Simulation summary

Formula & Symmetry & System & Method & Remark & Result \\
\hline
α-quartz SiO2 & P3221 & Ge on Si's site, net spin 0 μB at charge 0 and 1 μB at charge -1 & HSE & the same atoms are lower as another defect; such values missed their lab check & relaxation energy (charge 0, from the geometry of charge -1) 2.77 eV \\
wurtzite GaN & P63mc & As on Ga's site, net spin 1 μB at charge +1 and 0 μB at charge 0 & r²SCAN & one charge is never the lowest (negative U); from an extrapolated curve; such values missed their lab check & relaxation energy (charge 0, from the geometry of charge +1) 0.82 eV \\
β-Si3N4 & - & silver interstitial defect, net magnetization 1 μB (q = 0), 0 μB (q = -1) & DD-r2SCAN & such values missed their lab check & relaxation energy (charge 0, from the geometry of charge -1) 1.10 eV; Huang Rhys factor (charge 0, from the geometry of charge -1) 22; effective phonon energy (charge 0, along the 0/-1 configuration coordinate) 44 meV; relaxation energy (charge -1, from the geometry of charge 0) 0.87 eV; Huang Rhys factor (charge -1, from the geometry of charge 0) 17; effective phonon energy (charge -1, along the 0/-1 configuration coordinate) 43 meV \\
monoclinic HfO2 & - & tungsten at the hafnium position, spin magnetic moments of 2 and 1 μB in charge states -2 and -3, respectively, metastable in charge state -3 & HISS & one charge is never the lowest (negative U); the same atoms are lower as another defect; from an extrapolated curve; such values missed their lab check & relaxation energy (charge -3, from the geometry of charge -2) 1.02 eV; Huang Rhys factor (charge -3, from the geometry of charge -2) 37 \\